When H diffusion along the Σ5(210)[001] STGB in fcc Ir is calculated with RPBE (remark: the same calculation in r2SCAN missed its lab check), the substitutional H energy relative to the most stable H site there is 0.86 eV and the excess energy of H on an interstitial site over the most favorable H configuration there is 0.00 eV.